DFT results

- fcc Ag(110) on top of tetragonal CuInS₂(110): r2SCAN+rVV10 with HSE06 band edges (remark: this method failed a lab check: a barrier's change between two metals on one substrate) electron barrier 0.286 eV, hole barrier 0.903 eV
- cubic ScS(100) on top of hexagonal BN(0001): r2SCAN+rVV10 with HSE06 band edges (remark: this method failed a lab check: a barrier's change between two metals on one substrate) electron barrier 1.44 eV, hole barrier 4.07 eV
- monoclinic MoO₂(010) on top of cubic SrN₂O₆(111): r2SCAN+rVV10 with HSE06 band edges (remark: this method failed a lab check: a barrier's change between two metals on one substrate) electron barrier 1.77 eV, hole barrier 4.01 eV
- hexagonal NbSi₂(10-10) on top of cubic K₂PtCl₆(110): r2SCAN+rVV10 with HSE06 band edges (remark: this method failed a lab check: a barrier's change between two metals on one substrate) electron barrier 0.297 eV, hole barrier 2.63 eV
- α-Pt₂Si(101) on top of X₁-La₂SiO₅(100): r2SCAN+rVV10 with HSE06 band edges (remark: this method failed a lab check: a barrier's change between two metals on one substrate) electron barrier 2.88 eV, hole barrier 3.36 eV
- fcc Ag(100) on top of tetragonal YPO₄(100), coincidence cell 2: r2SCAN+rVV10 with HSE06 band edges (remark: this method failed a lab check: a barrier's change between two metals on one substrate) electron barrier 3.28 eV, hole barrier 4.59 eV
- amorphous Nb0.6Si0.4O2.3 on 4H-SiC: r2SCAN with hybrid band edges (remark: a learned potential made the glass; this method failed a lab check: barrier for electrons) electron barrier 0.343 eV
- tetragonal Hf₃Ge(110) on top of fergusonite NdNbO₄(010): r2SCAN+rVV10 with HSE06 band edges (remark: this method failed a lab check: a barrier's change between two metals on one substrate; 4f levels left out) electron barrier 1.19 eV, hole barrier 3.99 eV
- B2 ErMg(100) on top of tetragonal Sr₂TiO₄(001): r2SCAN+rVV10 with HSE06 band edges (remark: this method failed a lab check: a barrier's change between two metals on one substrate; 4f levels left out) electron barrier -0.0984 eV, hole barrier 3.63 eV
- Fm-3m Pt(111) on Pmn21 Cu2CdSiS4(010): r2SCAN+rVV10 with HSE06 band edges (remark: this method failed a lab check: a barrier's change between two metals on one substrate) electron barrier 1.54 eV, hole barrier 0.820 eV
- cubic TiN(100) on top of cubic RbAu(110), coincidence cell 2: r2SCAN+rVV10 with HSE06 band edges (remark: this method failed a lab check: a barrier's change between two metals on one substrate) electron barrier -0.179 eV, hole barrier 0.359 eV
- cubic NiAl(110) on top of cubic ZnS(110): r2SCAN+rVV10 with HSE06 band edges (remark: this method failed a lab check: a barrier's change between two metals on one substrate) electron barrier 1.21 eV, hole barrier 2.19 eV
- Fm-3m Ag(111) on P21/c Sr2B2O5(001): r2SCAN+rVV10 with HSE06 band edges (remark: this method failed a lab check: a barrier's change between two metals on one substrate) electron barrier 2.75 eV, hole barrier 3.42 eV
- hexagonal NbSe₂(0001) on top of tetragonal CsN₃(112): r2SCAN+rVV10 with HSE06 band edges (remark: this method failed a lab check: a barrier's change between two metals on one substrate) electron barrier 4.84 eV, hole barrier 0.565 eV
- rock-salt NdTe(100) on top of trigonal La₂O₃(0001): r2SCAN+rVV10 with HSE06 band edges (remark: this method failed a lab check: a barrier's change between two metals on one substrate; 4f levels left out) electron barrier 0.917 eV, hole barrier 4.36 eV
- hexagonal Pd₂Si(0001) on top of lorándite TlAsS₂(10-1): r2SCAN+rVV10 with HSE06 band edges (remark: this method failed a lab check: a barrier's change between two metals on one substrate) electron barrier 0.885 eV, hole barrier 1.27 eV
- fcc Ag(110) on top of orthorhombic CaZrO₃(001), coincidence cell 2: r2SCAN+rVV10 with HSE06 band edges (remark: this method failed a lab check: a barrier's change between two metals on one substrate) electron barrier 2.28 eV, hole barrier 3.35 eV
- hexagonal C(0001) on top of trigonal GaPO₄(0001): r2SCAN+rVV10 with HSE06 band edges (remark: this method failed a lab check: a barrier's change between two metals on one substrate) electron barrier 1.52 eV, hole barrier 5.19 eV
- fcc Au(111) on top of rhombohedral Al₂O₃(01-12): r2SCAN+rVV10 with HSE06 band edges (remark: this method failed a lab check: a barrier's change between two metals on one substrate) electron barrier 4.44 eV, hole barrier 3.75 eV; vs observed: Au on Al2O3 (amorphous): Schottky barrier for electrons = 4.1 eV (ALD film on (100) Si, not crystallized, internal photoemission)
- PdTe₂–ML MoS₂ interface: r2SCAN+rVV10 with HSE06 band edges (remark: this method failed a lab check: a barrier's change between two contacts, against spectra) electron barrier 0.659 eV, hole barrier 1.42 eV
- fcc Ag(111) on top of orthorhombic Si₂CN₄(100): r2SCAN+rVV10 with HSE06 band edges (remark: this method failed a lab check: a barrier's change between two metals on one substrate) electron barrier 3.54 eV, hole barrier 2.23 eV
- bcc K(100) on top of orthorhombic SrHfO₃(010): r2SCAN+rVV10 with HSE06 band edges (remark: this method failed a lab check: a barrier's change between two metals on one substrate) electron barrier 0.548 eV, hole barrier 5.19 eV
- amorphous Pr₀.₈Al₀.₂O₁.₅/GaN: r2SCAN with hybrid band edges (remark: a learned potential made the glass; this method failed a lab check: barrier for electrons; 4f levels left out) electron barrier 1.41 eV
- cubic TiN(100) on top of cubic Li₂AgSb(100): r2SCAN+rVV10 with HSE06 band edges (remark: this method failed a lab check: a barrier's change between two metals on one substrate) electron barrier 0.907 eV, hole barrier -0.241 eV